DFT results

Sn2GeSe6 [C2/m], sheet, 1 layer
functional: HSE06
theoretical E_gap: 1.1 eV

H16As3PF4 [Cm]
functional: PBE+D3(BJ)
theoretical E_gap: 5.0 eV

Ga3PAsSb [Imm2], (100) surface, 6.0 Å film
functional: LDA
theoretical E_gap: 0.0 eV

ScInN2 [R-3m], (11-20) surface, 8.2 Å film
functional: r²SCAN
theoretical E_gap: 0.3 eV

Fe4Ni3PdB8 [Cm]
functional: r²SCAN
theoretical E_gap: 0.0 eV

scandium monoselenide, (001) thin film, about 8 Å thick, with Pb for the outermost Sc
functional: LDA+SOC
theoretical E_gap: 0.0 eV

Nb2VN3(100) [Pmn21], 7.3 Å film
functional: RPBE
theoretical E_gap: 0.0 eV

Ti8Mn4Be3Os [Pm-3m]
functional: GGA-PBEsol
theoretical E_gap: 0.0 eV

B2 CoFe
functional: vdW-DF
theoretical E_gap: 0.0 eV
observed: CoFe (phase not stated): band gap 0 eV (metallic, no gap)

CuAu-ordered AlGaN2
functional: HSE06@PBE
theoretical E_gap: 3.9 eV

beta-Ga2Se3 [Cc], (010) surface, 11.7 Å film
functional: HSE06@PBE
theoretical E_gap: 2.2 eV
observed: bulk Ga2Se3 (β, Cc): band gap 2.04 eV (77 K, indirect, electroabsorption)

Al2GaNP2(11-20) [P3m1], 7.3 Å film
functional: HSE03
theoretical E_gap: 2.1 eV

In2AlGaO6 [Cm]
functional: HSE06@PBE
theoretical E_gap: 3.0 eV

zinc-blende cadmium selenide(110) [F-43m], 10.8 Å film
functional: GGA-PBEsol
theoretical E_gap: 1.2 eV
observed: bulk CdSe (zincblende, F-43m): band gap 1.7 eV (300 K)

TiTaSiGe(100) [Pmmn], 3.6 Å film
functional: r²SCAN
theoretical E_gap: 0.0 eV

Hf2TiSe6 [C2/m], two-dimensional crystal, 1 layer
functional: PBE+D3(BJ)
theoretical E_gap: 0.0 eV